We ran HSE06 hybrid DFT on the silicon–niobium complex (Si<sub>Hf</sub>–Nb<sub>Hf</sub>) in m-hafnia (charge 0, spin 1/2, about C1 symmetry, nucleus: Hf with 7 O at 2.06 to 2.24 Å, 3.42 Å from the atom with the most spin) (remark: hardly checked against measurements for such a metal; the isotropic part lacks core polarization) and found that its principal component of A(¹⁷⁷Hf) with the smallest absolute value is 19.0 MHz, its ¹⁷⁷Hf principal hyperfine coupling constant (middle by magnitude) is 20.0 MHz and its ¹⁷⁷Hf HFC principal value A<sub>ii</sub> (greatest in magnitude) is 20.5 MHz.
When an O atom (of a hydroxyl; neighbours Ga at 1.97 Å (which has 5 O), In at 2.15 Å (6 O), Zn at 2.21 Å (5 O); H at 0.997 Å; 1.0 Å from the defect) at interstitial H (charge +1; as a hydroxyl; nearest metals Zn at 2.5 Å, Ga at 2.6 Å, In at 2.6 Å, Ga at 2.8 Å and Ga at 2.8 Å) in amorphous mixed oxide of indium, gallium and zinc in the atomic proportions 1:4:1 (spectral broadening 1 eV, measured ZnO peak used as the energy calibration standard) is calculated with LAK with a full core hole on r²SCAN geometries (remark: such values missed their lab check; a learned potential made the glass; includes a lasting rearrangement of the glass), the X-ray absorption onset E<sub>onset</sub> at the O K edge (0.25 Mb criterion) is 533.75 eV, the intensity-weighted mean energy of the O K-edge absorption (528–548 eV) is 539.69 eV, the photon energy of the 1st of 2 absorption maxima at the oxygen K edge is 538.9 eV and the O K-edge photoabsorption peak location (no. 2 of 2) is 546.1 eV.
We ran rev-vdW-DF2 on the band of the Al-O stretch of OH bonded to two Al and Hf (mixed with the C-C stretch of CH3 bonded to C; one mode per cell) at the reacting site after the step O-H* + Hf(MeCp)2Me(OMe) → O-Hf(MeCp)2(OMe)* + CH4 on hydroxylated α-Al<sub>2</sub>O<sub>3</sub>(0001) (15.3 bridging OH/nm²) (simulation cell of 1.4 nm²) (remark: not checked against measurements; the product may have lower forms) and found that its I<sub>IR</sub> per cell (E ⊥ surface) is 2.6 km/mol.
When an O atom (bonded to 2 In and 2 Zn; 3.09 Å from the defect) at an O vacancy holding two H (charge 0; as two H on metals; the missing O was bonded to 1 In and 2 Zn; nearest metals Zn at 2.0 Å, In at 2.1 Å, Zn at 2.3 Å, In at 3.4 Å and In at 3.4 Å) in amorphous In-Zn-O with In:Zn = 2:1 is calculated with HSE06 on r²SCAN geometries (remark: such values missed their lab check; a learned potential made the glass; the sign means little, as η is near 1), the ¹⁷O quadrupole coupling constant (C_Q) is 1.47 MHz.
When an ordered alloy with W on 1 of 16 Ru sites in ruthenium [P6<sub>3</sub>/mmc] (P-6m2 Ru<sub>15</sub>W cell, zero net charge, [0001] tensile loading, transverse and shear stresses relaxed) is calculated with r2SCAN meta-GGA, the σ<sub>true</sub> (tension, ε = 1%) is 5.78 GPa, the σ<sub>true</sub> (tension, ε = 2.5%) is 13.9 GPa, the σ<sub>true</sub> (tension, ε = 5%) is 25.8 GPa, the σ<sub>true</sub> (tension, ε = 7.5%) is 35.8 GPa, the σ<sub>true</sub> (tension, ε = 10%) is 43.7 GPa and the σ<sub>true</sub> (tension, ε = 11.2%) is 46.3 GPa.
We ran LAK on r²SCAN geometries on an H atom (neighbours Ga at 1.64 Å (which has 3 O), In at 2.35 Å (4 O); nearest O at 2.76 and 2.80 Å) at an O vacancy holding one H (charge +1; as H on metal; the missing O was bonded to 2 In and 1 Ga; nearest metals Ga at 1.9 Å, In at 2.3 Å, In at 2.3 Å, Zn at 3.0 Å and In at 3.7 Å) in amorphous mixed oxide of indium, gallium and zinc in the atomic proportions 1:2:1 (remark: such values missed their lab check, which had only other elements; a learned potential made the glass) and found that its ²H quadrupole coupling constant C_Q is 0.062 MHz and its η<sub>Q</sub> is 0.29.
We ran RPBE on Ag solute atom at a CSL interface of Cu(111) and W(110) (area per solute 1.11 nm², surface cell ratio 10:8, relative rotation 5.3°, residual W strain -0.3% / -2.3%) (remark: the same calculation in r2SCAN missed its lab check; an idealized interface, with no sites tried inside the W; the conductor would break within itself first) and found that its Rice-Wang strengthening energy per solute atom (positive = strengthening, negative = embrittling), solute remaining on the W surface is -0.63 eV.
We ran r²SCAN with HSE06 band edges + a polaron self-interaction correction on a copper substitutional on aluminum (Cu<sub>Al</sub>) in GaAl<sub>3</sub>P<sub>4</sub> [P-43m] (alloy with ordered site occupancies) (remark: this method missed its lab check on levels) and found that its zero-phonon line energy E<sub>ZPL</sub> for capture of an electron by the defect with charge -1 is 0.90 eV, its Franck-Condon shift d<sub>FC</sub> for capture of an electron by a center of charge -1 is 0.17 eV, its ⟨ħω⟩ (e⁻ capture, initial q = -1) is 34 meV, its Huang–Rhys factor (lower bound) for electron capture in the -1 charge state is 5.1, its classical activation energy for non-radiative electron capture by a centre of charge -1 is 0.77 eV and its PL FWHM (300 K, electron capture, initial charge -1) is 0.24 eV.
We ran r2SCAN meta-GGA on R3m-structured InGaZnO<sub>4</sub> with 7.7×10²⁰ Br atoms per cubic centimeter in place of 1.56% of its O atoms (Ga, Zn in separate layers, ordered array of neutral dopants, site adjacent to 1 Ga and 3 Zn atoms, undoped-host r2SCAN cell, SOC off) (remark: not checked against measurements) and found that its impurity scattering potential for electrons (rms matrix element times cell volume) at q = 0.60 Å⁻¹ and 1.09 eV from the conduction band edge is 4 eV Å³.
When La migration by the vacancy mechanism in ZrN [Fm-3m] (on Zr's site, paired with a vacancy of Zr) is calculated with r2SCAN meta-GGA (remark: not checked against measurements), the solute–vacancy binding energy (positive = attractive) is 0.05 eV.
When the complex formed by a vanadium substitutional on silicon and a magnesium substitutional on silicon in 4H-silicon carbide [P6<sub>3</sub>mc] (4H polytype, charge 0, spin 1/2, on the hexagonal site of Si and the quasi-cubic site of Si, about C1 symmetry, nucleus: Si with 4 C at 1.85 to 1.89 Å, 1.85 Å from the atom with the most spin, the higher in isotropic coupling's size of 2 such) is calculated with DD-PBE0 on HSE06 geometries (remark: the isotropic part lacks core polarization), the ²⁹Si a<sub>iso</sub> is 24.9 MHz and the ²⁹Si dipolar hyperfine coupling T (A∥ = a<sub>iso</sub> + 2T) is -1.76 MHz.
We ran PBE0-D3(BJ)/SMD//B3LYP-D4 on the aqueous cleavage of the Ga-O bond of Ga(OH)2(H2O)-OIn(OH)2(H2O) (a cluster model of an oxide of In, Ga, Zn or Sn, such as IGZO or ITO) by H2O2 (keeping its O-O bond) (extra explicit waters: 3, etchant: 1 M, path: new group binds to the metal first) (remark: this method missed its lab check; the metal has fewer neighbors than in many solids, so may react far more easily than its film; the metal may hold too few waters; ωB97M-V's barriers on metals are below measured ones; forms with a further bridge, which can be much lower, were left out) and found that its Gibbs free energy of activation ΔG‡ at 25 °C for the greatest climb from the reactants or any previously reached minimum is 46.3 kJ/mol and its lg(k/s⁻¹) per bond from Eyring theory at 25 °C and c(etchant) = 1 mol/L is 4.7.
We ran r2SCAN meta-GGA on N on As's site next to Sn on Ga's site in zinc-blende GaAs [F-43m] (charge 0, C3v symmetry, local vibrational mode: the highest of 2, 2-fold degenerate) and found that its harmonic ¹⁴N → ¹⁵N isotope shift for the defect N atom is -14.8 cm^-1.
When the reaction AlH2(dmap)* → AlH(dmap)* + H* on Ni(111) (dmap: 1-dimethylamino-2-propoxide) is calculated with harmonic transition-state theory on r²SCAN+rVV10//rev-vdW-DF2 (remark: the same calculation in rev-vdW-DF2 missed its lab check on barriers; no saddle, as the path falls straight to the products; further bonds break past the saddle), the log10 of the forward rate constant in s⁻¹ at 200 °C is 8.4, the log10 of the forward rate constant in s⁻¹ at 300 °C is 9.2, the log10 of the forward rate constant in s⁻¹ at 400 °C is 9.8 and the log10 of the reactive sticking coefficient at 300 °C is 0.0.
We ran r²SCAN on HSE06 geometries on Hf on Si's site next to Hf on Si's site in α-quartz SiO2 [P3221] (charge -1, spin 1/2, about C1 symmetry, nucleus: Si with 4 O at 1.58 to 1.63 Å, 5.15 Å from the atom with the most spin) (remark: the isotropic part lacks core polarization) and found that its ²⁹Si a<sub>iso</sub> is -12.6 MHz and its ²⁹Si dipolar hyperfine coupling T (A∥ = a<sub>iso</sub> + 2T) is -0.84 MHz.
We ran r²SCAN molecular dynamics on one impact of a neutral 50 eV Ar atom on bare Mo(110) (incident along the normal, aimed at a point 0.1 Å from the highest Mo atom, on a line that passes 0.10 Å from Mo at the top and 1.47 Å from Mo 2.1 Å below the top, slab at 0 K, depths below the host's highest atom, negative above it) (remark: one trajectory, not a mean) and found that its distance of the incident particle from the nearest target atom 0.8 fs into the simulation is 4.17 Å, its distance of the incident particle from the nearest target atom 5 fs into the simulation is 3.52 Å, its distance of the incident particle from the nearest target atom 9.2 fs into the simulation is 2.87 Å, its distance of the incident particle from the nearest target atom 13.4 fs into the simulation is 2.22 Å, its distance of the incident particle from the nearest target atom 17.8 fs into the simulation is 1.59 Å and its distance of the incident particle from the nearest target atom 21.9 fs into the simulation is 1.34 Å.
We ran binary-encounter-Bethe (BEB) theory on G0W0 levels//ωB97X-D3(BJ) on gaseous Ni(PH3) (name: (phosphine)nickel) (remark: not checked against measurements) and found that its peak electron-impact TICS is 11.6 Å² and its electron energy at which the ionization cross section peaks is 81 eV.
We ran ωB97M-V//ωB97X-D3(BJ) on the gas-phase protolysis Ru(Me-amd)2(CO)2 + H2O2 → Ru(Me-amd)(OOH)(CO)2 + HMe-amd (HMe-amd: N,N'-dimethylacetamidine, Me-amd: N,N'-dimethylacetamidinate) (remark: this method missed its lab check on transition metals' reaction enthalpies) and found that its enthalpy change from reactants to products at 298 K is 64.9 kJ/mol, its reaction free energy ΔG at 100 °C and 1 bar is 57.2 kJ/mol, its reaction free energy ΔG at 200 °C and 1 bar is 53.2 kJ/mol, its reaction free energy ΔG at 300 °C and 1 bar is 49.0 kJ/mol and its reaction free energy ΔG at 400 °C and 1 bar is 44.4 kJ/mol.
When gaseous Cr(OH)2 (name: dihydroxochromium) is calculated with G0W0@ωB97X-D3(BJ)//ωB97X-D3(BJ) (remark: not checked against measurements), the binding energy of occupied level 13 counted down from the HOMO, degenerate levels counted once is 29.9 eV.
When a Ga atom (bonded to 4 O; 2.60 Å from the defect) at an O vacancy (charge 0; the missing O was bonded to 1 In, 1 Ga and 1 Zn; nearest metals Zn at 2.1 Å, In at 2.3 Å, Ga at 2.5 Å, Ga at 2.6 Å and Zn at 3.2 Å) in amorphous mixed oxide of indium, gallium and zinc in the atomic proportions 3:2:1 is calculated with LAK on r²SCAN geometries (remark: such values missed their lab check; a learned potential made the glass), the C_Q(⁷¹Ga) is -25.0 MHz.
When interstitial B at the (111) twin boundary in MnP-type NiSi (0.88 solute atoms per nm²) is calculated with RPBE (remark: not checked against measurements), the segregation energy from the same sort of site in bulk NiSi (negative if bound) at the most stable site is -1.56 eV.
When one impact of a neutral 5 eV Cl atom on free sheet of graphene (incident along the normal, aimed at a point 0.1 Å from the highest C atom, on a line that passes 0.10 Å from C at the top and 1.36 Å from C at the top, slab at 0 K, depths below the host's highest atom, negative above it) is calculated with r²SCAN molecular dynamics (remark: one trajectory, not a mean), the projectile kinetic energy at 1.3 fs is 6.10 eV, the projectile kinetic energy at 12.2 fs is 6.14 eV, the projectile kinetic energy at 23.1 fs is 5.40 eV, the projectile kinetic energy at 36.7 fs is 1.25 eV, the projectile kinetic energy at 38.6 fs is 0.57 eV and the projectile kinetic energy at 78.2 fs is 1.13 eV.
We ran DFT (PBEsol) on gallium(III) oxide [R-3c] (corundum phase, under uniaxial tensile stress in the [0001] direction) and found that its σ<sub>true</sub> (tension, ε = 1%) is 2.83 GPa, its σ<sub>true</sub> (tension, ε = 2.5%) is 7.00 GPa, its σ<sub>true</sub> (tension, ε = 5%) is 14.0 GPa, its σ<sub>true</sub> (tension, ε = 7.5%) is 20.8 GPa and its σ<sub>true</sub> (tension, ε = 10%) is 27.5 GPa.
We ran rev-vdW-DF2 on SiH<sub>3</sub>CH<sub>3</sub> on Si-terminated CoSi<sub>2</sub>(111) with 0.7 iPr-DAD nm⁻² preadsorbed (1.49 nm² cell, iPr-dad: 1,4-diisopropyl-1,4-diazabutadiene) (remark: this method missed its lab check on clean surfaces; the clean surface's cell may differ in width) and found that its shift in adsorption energy vs. the clean surface (positive if weaker) is -0.09 eV.